Computed values

compound	space group	case	theory	remark	substitution energy [eV]
LiNbO3-type ZnGeO3	-	Ta atom occupying a Ge lattice site, substituted fraction x = 1/8	r²SCAN+D3(BJ)-ATM	-	-2.51
MgAl2O4	Cmcm	Bi substituting for Mg, 1 in 10	DFT (r2SCAN)	-	10.25
Pb5Sn2S5Se2	Cm, monoclinic	Bi atom occupying a Pb lattice site (site 1 of 5), substituted fraction x = 1/15	DFT-PBEsol	-	0.78
B8 AlAs	-	Na atom occupying an Al lattice site, substituted fraction x = 1/18	DFT (LDA)	doubtful: it includes the strain energy of another functional's geometry	0.92
IrCuAl2	Cmme	Zn substituting for Al (14-fold site), 1 in 24	PET-OMAD-S (machine-learned potential)	-	0.76
Mg3Cd2Zn3O8	Pm	Al substituting for Zn (site 3 of 3), 1 in 6	DFT (r2SCAN)	-	-3.37
MgRh2NiC	P4/mmm, tetragonal	Ru atom occupying a Rh lattice site, substituted fraction x = 1/12	hybrid DFT (HSE06)	-	0.94
2H-MoTe2	-	Ge atom occupying a Mo lattice site, substituted fraction x = 1/8	rev-vdW-DF2	-	3.06
Hf4IrAs	P4/mcc, tetragonal	P atom occupying an As lattice site, substituted fraction x = 1/4	DFT-PBEsol	-	-0.54
Zr2NiGe2	C2/m	Pd substituting for Ni, 1 in 6	AM05	doubtful: it includes the strain energy of another functional's geometry	0.07
Sn3Te	P4/mmm, tetragonal	Sb atom occupying a Sn lattice site (next to 4 Sn and 2 Te), substituted fraction x = 1/24	DFT (r2SCAN)	-	0.08
In6GaBi	P4/mmm	Si substituting for In (next to 4 Ga and 8 In), 1 in 24	hybrid DFT (HSE06)	doubtful: this method may have relaxed the cell to another structure than the given one	0.98
TiFeIrGa	F-43m, cubic	Ru atom occupying an Ir lattice site, substituted fraction x = 1/8	DFT (r2SCAN)	-	0.53
LaRuFeP2	I-4m2	Zr substituting for La, 1 in 5	hybrid DFT (HSE06)	-	1.31
Mg2La3Al7	R-3m, rhombohedral	Zn atom occupying an Al lattice site (7-fold site), substituted fraction x = 1/28	DFT (LDA)	doubtful: it includes the strain energy of another functional's geometry	0.04
FeRh3Al2	P4/mmm	Ni substituting for Fe, 1 in 4	DFT-PBEsol	-	0.08